First-principles data

HSE06 run on LaScPd6 (P4/mmm), neutral La vacancy, 32-atom cell, from the pure elements (remark: doubtful: it includes the strain energy of another functional's geometry) finished: defect formation energy = 5.1 eV
HSE06 run on TiNb₂As (P1, no. 1), neutral Nb_As, 32-atom cell, from the pure elements (remark: doubtful: it includes the strain energy of another functional's geometry) finished: defect formation energy = 4.1 eV
PET-OMat-S (machine-learned potential) run on RbSbS₂ (P1̄, no. 2), neutral V_Rb (site 1 of 2), 32-atom cell, from the pure elements finished: defect formation energy = 2.7 eV
GGA-PBEsol run on PdPS (palladium phosphide sulfide) (P2₁3, no. 198), neutral Pd_S, 24-atom cell, from the pure elements finished: defect formation energy = 1.5 eV
r²SCAN+SOC run on InGaAl3Sb5 (Imm2), neutral Sb interstitial, 50-atom cell, from the pure elements (remark: doubtful: it includes the strain energy of another functional's geometry) finished: defect formation energy = 3.7 eV
SevenNet-0 (machine-learned potential) run on CsUZrTe₅ (Pmma, no. 51), neutral V_U, 32-atom cell, from the pure elements finished: defect formation energy = 2.5 eV
PET-MAD-S 1.6 (machine-learned potential) run on RuCu8Al3 (P3m1), neutral Ru-on-Cu antisite (site 1 of 8), 36-atom cell, from the pure elements finished: defect formation energy = 0.3 eV
GGA-PBEsol run on PaP₂ (protactinium diphosphide) (P4/nmm, no. 129), neutral V_P (8-fold site), 24-atom cell, P-rich finished: defect formation energy = 1.9 eV
TM run on Ag₅Cu₄ (P3̄m1, no. 164), neutral Nᵢ, 36-atom cell, Cu-rich (remark: doubtful: it includes the strain energy of another functional's geometry) finished: defect formation energy = 0.9 eV
r²SCAN+SOC run on HfIr₄Al₃ (P4/mmm, no. 123), neutral V_Hf, 32-atom cell, from the pure elements (remark: doubtful: it includes the strain energy of another functional's geometry) finished: defect formation energy = 3.7 eV
GGA-PBEsol run on SrCo3B2 (P6/mmm), neutral Sr vacancy, 36-atom cell, from the pure elements finished: defect formation energy = 0.1 eV
BEEF-vdW run on Cd₄SnS₅ (I4/mmm, no. 139), neutral V_S (next to 2 Cd and 4 Sn), 50-atom cell, from the pure elements (remark: doubtful: it includes the strain energy of another functional's geometry) finished: defect formation energy = 1.1 eV
r²SCAN+rVV10 run on ZrCoGa₂ (Cmcm, no. 63), neutral Nᵢ, 32-atom cell, from the pure elements (remark: doubtful: it includes the strain energy of another functional's geometry) finished: defect formation energy = 0.0 eV
GGA-PBEsol run on Cs₂ZnF₅ (P4/mmm, no. 123), neutral V_F (6-fold site), 32-atom cell, from the pure elements finished: defect formation energy = 0.6 eV
r²SCAN run on Ge2STe (Cc), neutral Te vacancy, 32-atom cell, from the pure elements (remark: doubtful: it includes the strain energy of another functional's geometry) finished: defect formation energy = 1.4 eV
AM05 run on Sc₃Ga₃Al₂N₈ (P4̄, no. 81), neutral Sc_Ga (site 2 of 2), 32-atom cell, from the pure elements (remark: doubtful: it includes the strain energy of another functional's geometry) finished: defect formation energy = -1.8 eV
OFR2 run on Nb₄Pd₅ (I4/mmm, no. 139), neutral V_Pd (next to 6 Nb and 6 Pd), 27-atom cell, Nb-rich (remark: doubtful: it includes the strain energy of another functional's geometry) finished: defect formation energy = 1.6 eV
HSE06 run on ZrTiSnS₆, neutral Sn_Ti in a sheet, 36-atom cell, from the pure elements (remark: doubtful: it includes the strain energy of another functional's geometry) finished: defect formation energy = 3.3 eV
PET-MAD-S 1.6 (machine-learned potential) run on ZrCu4Al8 (Immm), neutral Al vacancy (site 3 of 4), 26-atom cell, from the pure elements finished: defect formation energy = 0.7 eV
r²SCAN run on TaFe₂Al (P4/mmm, no. 123), neutral V_Ta, 32-atom cell, from the pure elements finished: defect formation energy = 4.7 eV
rSCAN run on ordered AlP₀.₆₂₅Sb₀.₃₇₅ (Amm2, no. 38), neutral Pᵢ, 32-atom cell, from the pure elements (remark: doubtful: it includes the strain energy of another functional's geometry) finished: defect formation energy = 2.7 eV
r²SCAN+rVV10 run on ordered WS₀.₅Se₁.₅ (Pmm2, no. 25), neutral V_W (site 3 of 4), 24-atom cell, from the pure elements finished: defect formation energy = 5.6 eV
HSE06 run on La₂AlGe₂ (P4/mbm, no. 127), neutral V_Ge, 30-atom cell, from the pure elements (remark: doubtful: it includes the strain energy of another functional's geometry) finished: defect formation energy = 1.8 eV
r²SCAN run on VMn₂Al₅ (I4/mmm, no. 139), neutral v_V, 32-atom cell, from the pure elements (remark: doubtful) finished: defect formation energy = 1.2 eV